Within revPBE0, triclinic CdGe₂O₅ (P1̄, triclinic) is found to have a calculated minimum direct energy gap of 4.490 eV.
SiH3F2NOS (P-1) (at 0.5 GPa) was studied in r2SCAN+rVV10+SOC, where its calculated minimum direct energy gap equals 6.070 eV.